Relaxed structures from a DFT study of the gas-phase insertion ScBr3 + SiHCl → Sc(SiHBrCl)Br2

They can include metastable forms and fragments. Learned potentials proposed many of the starting structures.

A free molecule (3 Br, 1 Cl, 1 H, 1 Sc and 1 Si atoms, singlet), relaxed in ωB97X-D3(BJ):
7
pbc="F F F"
Sc -0.598 -1.033 -0.682
Br -2.969 -0.85 -1.124
Br 0.581 -3.126 -0.398
Cl 2.094 0.841 1.811
Si 0.28 0.898 0.86
H -0.198 2.291 1.048
Br 0.81 0.979 -1.516

A free molecule (3 Br, 1 Cl, 1 H, 1 Sc and 1 Si atoms, singlet), relaxed in ωB97X-D3(BJ):
7
pbc="F F F"
Sc 0.161 -0.764 0.139
Br -0.792 -2.578 1.414
Br 2.17 -1.444 -1.033
Cl 0.004 1.166 1.687
Si -0.37 2.114 -0.346
H 0.736 1.164 -0.86
Br -1.909 0.342 -1.002
